Calculated properties

DFT-r2SCAN predicts that BePO2N (Cc) has a formation energy from the elements of -2.08 eV atom⁻¹.

DFT-r2SCAN predicts that In3Ga3As2P4 (I-42d) has a formation energy from the elements of -0.42 eV atom⁻¹.

DFT-HSE06 predicts that MgBeMn2Ga3AlMo3O16 (P3m1) has a formation energy from the elements of -2.19 eV atom⁻¹.

DFT-r2SCAN gives CuIn4Se6 (P1) a formation energy from the elements of -0.61 eV atom⁻¹.

r2SCAN+rVV10 gives YAl3(BO3)3(OH)3 (R3) a formation energy from the elements of -2.75 eV atom⁻¹.

DFT-r2SCAN predicts that Ti4Zn2O (C2/m) has a formation energy from the elements of -0.97 eV atom⁻¹.

r2SCAN+U gives FeSc(BO3)2 (R-3) a formation energy from the elements of -2.77 eV atom⁻¹.

r2SCANh predicts that SrZn(CN2)2 (I41/acd) has a formation energy from the elements of -0.53 eV atom⁻¹.

DFT-r2SCAN gives Co3S4 (Fd-3m) a formation energy from the elements of -0.54 eV atom⁻¹. Measurements on it find a formation enthalpy of -359 kJ/mol (cubic, 298 K).

r2SCAN+rVV10 predicts that Pb15TiO17 (Pmm2) has a formation energy from the elements of -1.47 eV atom⁻¹.

DFT-r2SCAN predicts that Be2Ge5N8 (Pmn21) has a formation energy from the elements of -0.41 eV atom⁻¹.

DFT-r2SCAN predicts that Y3S4 (Pm-3m) has a formation energy from the elements of -2.30 eV atom⁻¹.

DFT-r2SCAN predicts that ScNiH3 (Cmcm) has a formation energy from the elements of -0.52 eV atom⁻¹.

r2SCAN+rVV10 predicts that La2MgZrS6 (P21/c) has a formation energy from the elements of -2.18 eV atom⁻¹.

DFT-PBEsol predicts that Y2NiRh (Fm-3m) has a formation energy from the elements of -0.58 eV atom⁻¹.

DFT-r2SCAN predicts that Sn2As5 (C2/m) has a formation energy from the elements of 0.00 eV atom⁻¹.

r2SCANh predicts that Li2CaSn2Te4 (R3m) has a formation energy from the elements of -0.93 eV atom⁻¹.

r2SCAN+U predicts that Ni5O8 (P2/m) has a formation energy from the elements of -0.87 eV atom⁻¹.

DFT-r2SCAN gives GaAlN2 (R3m) a formation energy from the elements of -1.12 eV atom⁻¹.

HSE06+D3 gives GaSe (I4/mcm) a formation energy from the elements of -0.53 eV atom⁻¹. In the lab, GaSe (phase not stated) shows a formation enthalpy of -38.5 kcal/mol (298 K).

r2SCAN+rVV10 gives Cd3ZnS4 (I-42m) a formation energy from the elements of -0.82 eV atom⁻¹.

DFT-r2SCAN gives α-V3S a formation energy from the elements of -0.62 eV atom⁻¹.

r2SCAN+rVV10 predicts that NaCaMgSbO (Pmmm) has a formation energy from the elements of -1.58 eV atom⁻¹.

DFT-r2SCAN predicts that Zr10Al9C16 (P63/mmc) has a formation energy from the elements of -0.71 eV atom⁻¹.

DFT-r2SCAN gives ErNbRu2 (Fm-3m) a formation energy from the elements of -0.43 eV atom⁻¹.

DFT-r2SCAN predicts that Nb3VB8 (P6/mmm) has a formation energy from the elements of -0.75 eV atom⁻¹.

DFT-r2SCAN gives Dy6TeO12 (P21/c) a formation energy from the elements of -3.39 eV atom⁻¹.

optB86b-vdW gives half-Heusler ScPdSb (F-43m) a formation energy from the elements of -1.04 eV atom⁻¹.

r2SCAN+rVV10 gives Sr4Dy4AgCu2AuTe6Se6 (Pm) a formation energy from the elements of -1.61 eV atom⁻¹.

DFT-r2SCAN gives Li8AlN (P3m1) (without spin polarization) a formation energy from the elements of -0.27 eV atom⁻¹.

r2SCAN+rVV10 predicts that NiPtS2Cl2 (R-3m) has a formation energy from the elements of -0.78 eV atom⁻¹.

DFT-r2SCAN gives Sr8MnGe (R3m) a formation energy from the elements of -0.15 eV atom⁻¹.